First-principles data

crystal; system; functional; remark; quadrupole coupling C_Q of ⁶⁷Zn [MHz]
underdense amorphous InGaZnO4 of density 5.53 g/cm³; "Zn atom (bonded to 4 O; 2.87 Å from the defect) at interstitial H (charge +1; as a hydroxyl; nearest metals Ga at 2.4 Å, In at 2.7 Å, Ga at 2.8 Å, Zn at 2.9 Å and In at 3.5 Å)"; HSE06 on r2SCAN geometries; "such values missed their lab check; a learned potential made the glass"; 26.6